Calculated properties

monoclinic Fe2Zr3Si4 (space group C2/m), Ti-on-Zr substitution (TiZr) (13-fold site), 1 in 9 / SOGGA / substitutional energy: 0.36 eV
tetragonal Ga4AlAs5 (space group I-4m2), Te-on-As substitution (TeAs) (site 1 of 3), 1 in 15 / DFT (r2SCAN) / substitutional energy: 1.46 eV
monoclinic ScNiGa4 (space group P21/m), In-on-Ga substitution (InGa) (2-fold site), 1 in 16 / r²SCAN+rVV10+SOC (remark: doubtful: it includes the strain energy of another functional's geometry) / substitutional energy: 0.53 eV
triclinic MoReSn2S8 (space group P1), In-on-Sn substitution (InSn) (site 1 of 2), 1 in 6 / DFT (r2SCAN) (remark: doubtful: it includes the strain energy of another functional's geometry) / substitutional energy: -0.08 eV